Computed values

non-crystalline InGaZnO4, O atom (neighbours Ga at 1.79 Å (which has 3 O), Zn at 1.94 Å (4 O), Zn at 1.95 Å (4 O); 3.01 Å from the defect) at an O vacancy (charge +1; the missing O was bonded to 2 Ga and 1 Zn; nearest metals Ga at 1.7 Å, Zn at 1.9 Å, In at 2.8 Å, Ga at 2.8 Å and In at 3.4 Å) by DFT-r2SCAN (remark: not checked against measurements; a learned potential made the glass; this form is never the stable one in HSE06) → contact hyperfine parameter for O-17 -39.4 MHz, principal ¹⁷O HFCC (smallest in magnitude) -25.9 MHz, ¹⁷O HFC tensor principal value of intermediate magnitude -26.3 MHz, largest-magnitude principal component of the oxygen-17 hyperfine interaction -65.9 MHz